DFT results

Formula, Symmetry, Functional, Mean atomic volume [Å³ per atom]
AlGa3PAs3, Pmm2, r²SCAN, 22.2
In4CdMgO8, F-43m, PET-MAD-S 1.6 (machine-learned potential), 13.3